Computed values

PBEsol run on AgO2Sb in No. 12 finished: hole mass (harmonic mean over directions) = 0.995 m_e
r2SCAN run on Cl6Cs2NaSc in No. 123, at 8 GPa (remark: doubtful) finished: hole mass (harmonic mean over directions) = 1.995 m_e
r²SCAN+D3(BJ) run on GaIn3Se2Te2 in No. 156 finished: hole mass (harmonic mean over directions) = 0.118 m_e
rVV10 run on AlGa2In3Se6, 2D form, +4.8% biaxial strain in its plane finished: hole mass (harmonic mean over directions) = 1.483 m_e, energy relative to the unstrained cell = 31.55 meV/atom, mean in-plane stress, positive in tension = 2.775 N/m
r2SCAN run on H6LaO6Y in No. 174, -2.4% biaxial strain in the (0001) plane finished: hole mass (harmonic mean over directions) = 1.054 m_e, energy relative to the unstrained cell = 4.478 meV/atom, mean in-plane stress, positive in tension = -2.877 GPa
PBEsol run on half-Heusler TaFeSb in F-43m finished: hole mass (harmonic mean over directions) = 0.926 m_e, shear modulus (Hill average) = 97.20 GPa, Young's modulus (Hill average) = 249.6 GPa, elastic constant C11 = 355.2 GPa, elastic constant C12 = 111.1 GPa
PBE run on O5Ta2 in No. 65, -2% biaxial strain in the (100) plane finished: hole mass (harmonic mean over directions) = 2.101 m_e, energy relative to the unstrained cell = 18.10 meV/atom, mean in-plane stress, positive in tension = -10.18 GPa
revTPSS run on CaHfO6SnSr in No. 216 (remark: doubtful) finished: hole mass (harmonic mean over directions) = 1.166 m_e
PBEsol run on Al2In3N7Y2 in No. 160 finished: hole mass (harmonic mean over directions) = 0.899 m_e
GFN1-xTB (tight binding) run on MoS3Se3W2, 2D form, +2% biaxial strain in its plane finished: hole mass (harmonic mean over directions) = 1.323 m_e, energy relative to the unstrained cell = 8.861 meV/atom, mean in-plane stress, positive in tension = 2.222 N/m
r2SCAN run on GeSi4C5 in R3m finished: hole mass (harmonic mean over directions) = 0.505 m_e
RPBE run on α-LiFeO2-type InLiO2, +2.4% biaxial strain in the (001) plane, other dimensions held (remark: doubtful) finished: hole mass (harmonic mean over directions) = 1.811 m_e